{"formula": "Bi₂MnCa", "sg": "P4/nmm, tetragonal", "case": "(102) facet, top layer MnBi, then Ca", "xc": "r2SCAN+rVV10", "surface energy per unit area [J m⁻²]": 0.60}
{"formula": "InCu₂Tb₂", "sg": "P4/mbm, tetragonal", "case": "(100) facet, top layer Tb, then Cu", "xc": "r2SCAN", "surface energy per unit area [J m⁻²]": 1.39}
{"formula": "Pb₉O₄Br₁₀", "sg": "P4/n, tetragonal", "case": "(001) facet, top layer Br (out of 5 Br), then a half-occupied layer of Br, 4 Br (out of 5 Br) and 4 Pb", "xc": "r2SCAN+rVV10", "surface energy per unit area [J m⁻²]": 0.35}
{"formula": "Tl2Pb(SeO4)2", "sg": "R-3m", "case": "(10-11) surface, ending in half a plane of Pb over Tl", "xc": "r2SCAN+rVV10", "surface energy per unit area [J m⁻²]": 0.39}
{"formula": "Sr₂CuAs₂O₈", "sg": "C2/m, monoclinic", "case": "(001) facet, top layer O, then O and Sr", "xc": "r2SCAN", "surface energy per unit area [J m⁻²]": 0.39}
{"formula": "Zr3Pt4", "sg": "R-3", "case": "(10-11) surface, ending in half a plane of Zr2Pt over Pt", "xc": "r2SCAN", "surface energy per unit area [J m⁻²]": 1.93}
{"formula": "GaTa₂C MAX phase", "case": "(10-11) facet, top layer a half-occupied layer of C, then Ga", "xc": "r2SCAN", "surface energy per unit area [J m⁻²]": 2.30}
{"formula": "Al₂NiY", "sg": "Cmcm, orthorhombic", "case": "(001) facet, top layer Al, then YNi", "xc": "r2SCAN", "surface energy per unit area [J m⁻²]": 1.84}
{"formula": "Pd₅Co", "sg": "Cmmm, orthorhombic", "case": "(010) facet, top layer 2 Pd, then CoPd", "xc": "r2SCAN", "surface energy per unit area [J m⁻²]": 1.64}
{"formula": "Al₂ZrSc", "sg": "P4/mmm, tetragonal", "case": "(100) facet, top layer a half-occupied layer of Al, then ScZr", "xc": "r2SCAN", "surface energy per unit area [J m⁻²]": 1.69}
{"formula": "AlAuCa", "sg": "Pnma, orthorhombic", "case": "(001) facet, top layer Ca, then Au", "xc": "r2SCAN", "surface energy per unit area [J m⁻²]": 1.09}
{"formula": "GaVMn₂", "sg": "Fm-3m, cubic", "case": "(110) facet, top layer GaVMn2, then GaVMn2", "xc": "r2SCAN", "surface energy per unit area [J m⁻²]": 1.70}